Simulation summary

* La2Pt2SiGe (space group Imm2), 1 + 1 superlattice: PBE calculated energy band gap 0.00 eV
* ordered InP<sub>0.5</sub>Sb<sub>0.25</sub>As<sub>0.25</sub> (space group P-4m2, tetragonal), superlattice with a 1 + 1 repeat: PBE (remark: doubtful) second-order elastic constant C<sub>44</sub> 31.42 GPa, Poisson's ratio ν<sub>H</sub> in the Hill approximation 0.305, empirically predicted hardness H<sub>V</sub> 3.339 GPa, longitudinal sound velocity v<sub>l</sub> (polycrystalline) 3.957 km s⁻¹, transverse acoustic velocity v<sub>T</sub> in polycrystalline form 2.096 km s⁻¹, Debye temperature Θ<sub>D</sub> from the average sound velocity 225.5 K